r2SCAN on HSE06 geometries run on monoclinic HfO2 (space group P21/c), Sc on Hf's site next to Zr on Hf's site, charge +1, spin 1, about C1 symmetry finished: summed spin population Σρ(Hf) = -0.06 electrons, summed spin population Σρ(O) = 2.08 electrons, summed spin population Σρ(Sc) = -0.02 electrons, summed spin population Σρ(Zr) = 0.00 electrons